compound & system & method & remark & result \\
\hline
BH$_{2}$ on the Ir(211) surface at a hexafluoroacetylacetonate precoverage of 1.6 nm⁻² & 1.82 nm² cell, hfac: hexafluoroacetylacetonate & rev-vdW-DF2 & this method missed its lab check on clean surfaces; an adsorbed state may be short-lived & formation energy (against BH3(g) and H2(g)) -2.17 eV \\
sulfur on the oxygen site near the a-HfO$_{2}$/1L-MoS$_{2}$ interface & 1.4 Å into the amorphous HfO2 from interface 2, at a site bonded to 4 Hf, Fermi level at the VBM of monolayer MoS2, against orthorhombic S8 and O2 molecules & HISS & one site in one model; includes a wider rearrangement of the stack; not converged with the cell's size; not checked against measurements & formation energy (charge +2) 1.00 eV \\
CHNH adsorbate on the Al/Ru-terminated RuAl(110) facet & - & r2SCAN+rVV10//rev-vdW-DF2 & the same calculation in rev-vdW-DF2 missed its lab check; the slab's lower magnetic state isn't used & formation energy (against CH4(g), NH3(g) and H2(g)) 0.67 eV \\
H interstitial defect near the Si$_{3}$N$_{4}$–GaN(1$\bar{1}$00) interface & 1.3 Å into the amorphous Si3N4 from interface 2, bonded to 1 N at charge +1, bonded to 1 Si at charge -1, Fermi level at the VBM of GaN, against H2 molecules & HSE06 hybrid DFT & one site in one model; the H stays a proton, with its electrons on the stack's own atoms; not checked against measurements & formation energy (charge 0) 1.82 eV \\